BiSbTe₃, 2D slab, -1% in-plane biaxial strain by DFT (PBEsol) → minimum optical phonon frequency ω_min at the Γ point (imaginary modes negative) 43.80 cm^-1
In3BP2As2 (space group Pmm2) by GFN1-xTB (tight binding) → minimum optical phonon frequency ω_min at the Γ point (imaginary modes negative) -250.2 cm^-1
cubic SrTiO₃, -2% strain applied along the [001] axis by DFT (PBEsol) → minimum optical phonon frequency ω_min at the Γ point (imaginary modes negative) -121.6 cm^-1, mean clamped-ion dielectric constant 6.358 [experiment: unstrained SrTiO3 (perovskite, Pm-3m): electronic permittivity = 5.2]
fluorite-type CoSi2 (space group Fm-3m) by DFT-LDA → minimum optical phonon frequency ω_min at the Γ point (imaginary modes negative) 342.2 cm^-1
wurtzite ZnO (space group P6₃mc, hexagonal), +1.2% strain applied along the [0001] axis by r2SCAN meta-GGA → minimum optical phonon frequency ω_min at the Γ point (imaginary modes negative) 91.81 cm^-1
TiTaGeSi3 (space group C222) by PET-OMat-S (machine-learned potential) → minimum optical phonon frequency ω_min at the Γ point (imaginary modes negative) 96.24 cm^-1
ZnHgSTe (space group Pmm2), +3% shear strain between [100] and [001] by PET-OMat-S+D3(BJ) (machine-learned potential) → minimum optical phonon frequency ω_min at the Γ point (imaginary modes negative) 25.67 cm^-1
AlSiGeNbO₈ (space group I4̄m2, tetragonal) by MACE-MPA-0 (machine-learned potential) → minimum optical phonon frequency ω_min at the Γ point (imaginary modes negative) 61.09 cm^-1
MgSiNi3 (space group Pm-3m) by SevenNet-l3i5 (machine-learned potential) → minimum optical phonon frequency ω_min at the Γ point (imaginary modes negative) -144.0 cm^-1
BeNi (space group Pm3̄m, cubic), under biaxial strain of +0.8% in the (001) plane by DFT (PBEsol) → minimum optical phonon frequency ω_min at the Γ point (imaginary modes negative) 494.1 cm^-1
ordered HfGe₀.₅Si₀.₅O₄ (space group I4̄, tetragonal) by DFT (PBEsol) → minimum optical phonon frequency ω_min at the Γ point (imaginary modes negative) 139.4 cm^-1, mean clamped-ion dielectric constant 4.507, directionally averaged long-wavelength refractive index 2.123, Δn (ne − no) -0.040
CsSe₂O₆ (space group Fd3̄m, cubic) by DFT (PBE) (remark: doubtful) → minimum optical phonon frequency ω_min at the Γ point (imaginary modes negative) -126.3 cm^-1